First-principles data

With HISS, we obtain for AcCuF₆ (C2/m) a theoretical bandgap of 4.9 eV.

Calculations on BaTa₂As₂O₁₁ (R3̄m) ((112̄0) biaxial strain, ε = +2.4%) with GW (G₀W₀@HSE06) yield a theoretical bandgap of 5.1 eV.